Simulation summary

[r2SCAN meta-GGA] Pt2CuAl4 (C2/m, monoclinic): volume = 14.4 A^3/atom
[PET-OMat-S (machine-learned potential)] Sc5Pt4Sn (P4/mmm, tetragonal): C44 = 36.71 GPa, ν_H = 0.352, aggregate compressional wave velocity V_P = 3.961 km/s, speed of sound (shear waves, polycrystal) = 1.894 km/s, elastic-constant Debye temperature T_D = 237.1 K
[optB88-vdW] MnPtZn2 (P4/mmm, tetragonal), at 2.5 GPa: magnetic moment = 0.86 μB/atom
[DFT (PBEsol)] RuCoNi2Al6 (P3m1, trigonal): volume = 13.9 A^3/atom
[r2SCAN+D3(BJ)] Ti6P3Se4S2 (C2/m, monoclinic): mean Ti-site bond distance (CN = 6) = 2.488 Å
[DFT (PBEsol)] BeMg2SeTe2 (Imm2, orthorhombic): E_form = -0.72 eV/atom
[PET-OMat-S (machine-learned potential)] Nb5Ga2C3 (R-3m, rhombohedral): volume = 14.1 A^3/atom
[r2SCAN meta-GGA] Ti4AuC2As (P-6m2), +4.5% uniaxial strain along [11-20]: average transverse strain = -1.359 %